| Formula | Symmetry | System | Theory | Result |
|---|---|---|---|---|
| LuPt2Ga2 | P-3m1 | (0001) surface | r2SCAN | surface formation energy 1.1 J m⁻² |
| monoclinic ordered Mg2.75Hg0.25As2 | Cc | temperature: 300 | r2SCAN+rVV10 | r2SCAN BTE lattice thermal conductivity along c at 300 K 0.99 W m-1 K-1 |
| hexagonal CaMg4SnBi2 | P6_3/mmc | (10-10) surface plane | r2SCAN | surface formation energy 0.5 J m⁻² |
| CaPt3O6 | C2/m | - | r2SCAN | G-modulus 42 GPa; Young's modulus 110 GPa |